When a C atom (in CO2; bonded to 2 O, and to O of the surface) of reacted CO2 (inserted into a surface Si-O bond) on dehydrated amorphous SiO$_2$ with strained, exposed Si sites and 1.4 free OH/nm² (coverage = 0.69/nm2) is calculated with r2SCAN on r2SCAN+rVV10 geometries (remark: one small patch, and a learned potential made the glass; the surface is metastable, as it has a lower form; other products may be lower), the ground-state q$_{Bader}$(C) is 2.30 e.